DFT results

## oxygen vacancy in amorphous mixed In–Zn oxide, metal ratio In:Zn = 1:1, N = 162 atoms, sample 4
HSE06 (relaxed in HSE06) + transition-state theory with r²SCAN prefactors results
remark: a learned potential made the glass; not checked against measurements; the highest saddle's energy is only estimated
log10 of the defect's diffusivity in cm²/s (at 400 °C, Fermi level at the conduction band minimum, with trapping at charge 0): -12.0